First-principles data

[hybrid DFT (HSE06)] monoclinic CoGeRh2Y2 (space group C2/m): bulk modulus = 141 GPa
[DFT-PBEsol] tetragonal ordered Cs0.5Rb0.5In0.5Ga0.5O2 (space group I-4): bulk modulus = 56 GPa
[DFT-PBEsol] orthorhombic C4Ta2VW (space group Cmmm): bulk modulus = 344 GPa
[PET-OMat-S (machine-learned potential)] tetragonal MoRu4Y3 (space group P4/mmm): bulk modulus = 129 GPa
[SevenNet-0 (machine-learned potential)] orthorhombic Ca7LaZn2 (space group Amm2): bulk modulus = 21 GPa
[PET-OMat-S (machine-learned potential)] tetragonal GaHg2Y3 (space group P4/mmm): bulk modulus = 63 GPa
[DFT (LDA)] hexagonal CaCsF6Sc (space group P-6): bulk modulus = 97 GPa
[SevenNet-0 (machine-learned potential)] cubic Ba2O6TaTi (space group Fm-3m): bulk modulus = 154 GPa
[DFT-PBEsol] tetragonal ordered Cd0.4Zn0.6Te (space group I-4m2): bulk modulus = 46 GPa
[PET-OMat-S (machine-learned potential)] MgZr3 (space group Pmm2): bulk modulus = 71 GPa
[PET-MAD-S 1.6 (machine-learned potential)] tetragonal Rh6TiV (space group P4/mmm): bulk modulus = 226 GPa
[DFT-PBEsol] InAl3N2As2 (space group Cm): bulk modulus = 94 GPa
[DFT (r2SCAN)] orthorhombic CaMg3O4 (space group Cmmm): bulk modulus = 151 GPa
[DFT-PBEsol] tetragonal Hf2NTiV (space group P4/mmm): bulk modulus = 177 GPa
[PET-OMAD-S (machine-learned potential)] trigonal GeHgS2 (space group P-3m1): bulk modulus = 32 GPa
[DFT-PBEsol] CsCl-type MgSc: bulk modulus = 52 GPa